## Gd2SCl4 (001) surface in C2/c, 3.4 Å film
DFT-PBEsol results
average nearest-neighbour interatomic distance: 2.594 angstrom
distance between the top and bottom atomic planes of the slab: 3.459 angstrom
shortest nearest-neighbor distance: 2.526 angstrom

## MnSn4Te5 in I4
r2SCAN0 results
maximum spin magnetic moment on a single atom: 4.572 Bohr magnetons